Calculated properties

[r²SCAN] La₂Co₁₇ in R3̄m, no. 166: calculated band gap = 0.00 eV
[r²SCAN+rVV10] BaLaMgRuO₆ in R3, no. 146: volume = 12.5 Å³/atom
[r²SCAN] Ba₃SrI₈ in I4/mmm, no. 139: shear modulus = 7 GPa, Young's modulus = 20 GPa
[HSE06] BiInTe in P3̄m1, no. 164: calculated band gap = 0.00 eV
[r²SCAN] YTaGe in P4/nmm, no. 129: largest atomic moment = 0.22 μB, magnetisation = 0.12 T, size of the spin polarisation at Fermi level = 31 %, lead of parallel spins over the best other order = 10 meV per magnetic atom
[r²SCAN] SnGe₇ in P4̄3m, no. 215: net magnetic moment = 0.00 μB/atom
[r²SCAN] Y₃Os in Pnma, no. 62: net magnetic moment = 0.00 μB/atom
[r²SCAN] CdSiAsP in I2₁2₁2₁, no. 24: net magnetic moment = 0.00 μB/atom
[r²SCAN] MgMn₈Si₁₀O₃₀ in P1, no. 1, (011̄) surface plane: surface energy = 0.68 J/m2
[r²SCAN+rVV10] ScSeS in P1̄, no. 2, (011) surface plane: surface energy = 0.39 J/m2
[r²SCAN] Be₂TeSe in I4̄2d, no. 122: net magnetic moment = 0.00 μB/atom
[r²SCAN] Fe₅Si₃ in P6₃/mcm, no. 193, (101̄0) surface plane: work function = 4.88 eV